Formula  System  Method  Remark  Mean jump length along the easiest percolating path [Å]
excess helium atom in a-TaN  averaged over structural models  r2SCAN on a learned potential's geometries  one hop may have a higher saddle; an unconverged hop may be higher; the chain of hops may not join up in DFT; a learned potential made the glass  2.3